First-principles data

1. Cu3VAsO8 [P-1], randomly mixed alloy: DFT (r2SCAN) mean absolute spin magnetic moment within Cu atomic spheres 0.67 Bohr magnetons, mean absolute spin magnetic moment within O atomic spheres 0.05 Bohr magnetons
2. CaLa3O4Se3(010) surface [Amm2], CaLa3O4Se3-terminated, with CaLa3O4Se3 beneath: DFT (r2SCAN) E_surf 0.80 J/m^2